Sr3Zn9Ga2 (space group Immm) | DFT (r2SCAN) | plasma energy 4.36 eV | root-mean-square Fermi velocity 6.03 ×10⁵ m/s | ρ·λ 17.2 ×10⁻¹⁶ Ω m² | smallest principal plasma frequency 3.85 eV | maximum plasma frequency 4.93 eV | ρλ along the most favorable axis 13.1 ×10⁻¹⁶ Ω m²
CaLaZnGe (space group F-43m) | DFT (r2SCAN) | elastic shear modulus 29.8 GPa | Young's modulus 75.1 GPa | Poisson ratio 0.26 | volumetric mass density 5.24 g/cc | bulk modulus of elasticity 52.1 GPa | A^U 0.47
LaSc$_{4}$In$_{5}$ (space group P4/mmm) | DFT (r2SCAN) | small-sphere absorption in water over the 400–700 nm range 16 μm²/μm³ | small-sphere absorption in water over the 700–1350 nm range 4.6 μm²/μm³
YNiRhSi$_{2}$ (space group I$\bar{4}$m2) | DFT (r2SCAN) | first-neighbor distance r(Ni–Si) 2.35 Å | first-neighbor distance r(Rh–Si) 2.35 Å | first-neighbor distance r(Y–Si) 3.05 Å
Hf4AlC2S (space group P-6m2) | DFT (r2SCAN) | average net Bader charge per Hf atom 1.71 e | average net Bader charge per Al atom -0.89 e | average net Bader charge per C atom -2.27 e | average net Bader charge per S atom -1.41 e
MgCuAgAu (space group F$\bar{4}$3m) | DFT (r2SCAN) | calculated band gap 0.00 eV
CaAg2TeS4 (space group Imma) | DFT (r2SCAN) | CIE 1976 lightness 75 | CIELAB red-green coordinate a* -4 | b* value -6 | chroma in the CIE L*a*b* colour space 7
W$_{3}$Te$_{2}$Se$_{4}$ (space group P3m1) | hybrid DFT (HSE06) | calculated min. direct gap 1.09 eV | calculated band gap including spin-orbit coupling 0.76 eV | calculated smallest direct gap including spin–orbit coupling (SOC) 0.76 eV